compound & symmetry & case & functional & result & lab value \\
\hline
CdMgSi & P6/mmm & - & r2SCAN meta-GGA & net magnetic moment 0.00 μB per atom & - \\
Fe$_{8}$O$_{15}$H$_{6}$ & P1 & - & r²SCAN+U+rVV10 & largest atomic moment 3.98 μB; magnetisation 0.00 T; lead of parallel spins over the best other order -188.3 meV per magnetic atom & - \\
Fe$_{2}$YNaC$_{4}$ & Amm2 & - & r2SCAN meta-GGA & volume 12.6 Å³ per atom & - \\
NiPd2Zn & I4/mmm & (103) surface & r2SCAN meta-GGA & surface energy 1.72 J/m² & - \\
RuCu$_{3}$O$_{5}$ & P4/nmm & - & r2SCAN meta-GGA & net magnetic moment 0.00 μB per atom & - \\
Ta2TcO7 & I-4m2 & - & r2SCAN meta-GGA & formation energy -2.60 eV per atom & - \\
MoRuScO$_{6}$ & P$\bar{4}$2$_{1}$m & - & r2SCAN meta-GGA & volume 11.3 Å³ per atom & - \\
ZnSr$_{2}$GeS$_{5}$ & P2$_{1}$/c & - & r2SCAN meta-GGA & net magnetic moment 0.00 μB per atom & - \\
CuS$_{2}$ & C2/m & - & r2SCAN meta-GGA & net magnetic moment 0.00 μB per atom & - \\
In2Ta2O5 & Cmcm & - & r2SCAN meta-GGA & formation energy -2.37 eV per atom & - \\
RuNbS$_{4}$ & P1 & - & r²SCAN+rVV10 & volume 17.1 Å³ per atom & - \\
Sc$_{2}$SrO$_{4}$ & Cmcm & - & r2SCAN meta-GGA & theoretical band gap 3.32 eV & - \\
VCd$_{4}$Li$_{3}$S$_{8}$ & P$\bar{4}$ & - & r2SCAN meta-GGA & net magnetic moment 0.00 μB per atom & - \\
ReFeNi2 & Cmcm & - & r2SCAN meta-GGA & net magnetic moment 0.00 μB per atom & - \\
VBe2 & Fd-3m & - & r2SCAN meta-GGA & density 3.96 g/cm³; cohesive energy 4.34 eV/atom; states at Fermi level 0.531 per eV per atom & VBe2 (P63/mmc): density 3.834 g/cm³ (X-ray density) \\
GaSc$_{3}$N$_{4}$ & R$\bar{3}$m & - & r2SCAN meta-GGA & volume 10.9 Å³ per atom & - \\
Mo$_{4}$NiMg$_{3}$N$_{8}$ & P6$_{3}$/mmc & - & r2SCAN meta-GGA & bulk modulus 269 GPa & - \\
Ca2GaNbN4 & I-4 & - & r2SCAN meta-GGA & net magnetic moment 0.00 μB per atom & - \\
NaSrCd2GeBi & P21/m & - & r2SCAN meta-GGA & volume 27.4 Å³ per atom & - \\
TaNbO4 & P21 & (001) surface & r2SCAN meta-GGA & surface energy 1.24 J/m² & - \\
CuPdO2 & Pmmm & - & r²SCAN+U & largest atomic moment 0.57 μB; magnetisation 0.00 T; size of the spin polarisation at Fermi level 0.00 %; lead of parallel spins over the best other order -23 meV per magnetic atom & - \\
Mo$_{3}$TiB$_{8}$ & P2$_{1}$/m & - & r²SCAN, quasi-harmonic to first order & mean linear thermal expansion at 300 K by r2SCAN 5.7 10⁻⁶/K; mean linear thermal expansion from 300 to 1000 K by r2SCAN 7.5 10⁻⁶/K; mean Grüneisen parameter at 300 K by r2SCAN 1.67; thermal pressure coefficient at 300 K by r2SCAN 5.02 MPa/K & - \\
BeLiSbO$_{4}$ & Pnma & - & r²SCAN+rVV10 & bulk modulus 153 GPa & - \\
CrV$_{3}$Zr$_{4}$As$_{4}$ & P4/mmm & - & r2SCAN meta-GGA & bulk modulus 140 GPa & - \\